Calculated properties

compound	symmetry	functional	cell volume per atom [Å³/atom]
Ir4 Sb4 Se3 Te1	R3, No. 146	r2SCAN	20.7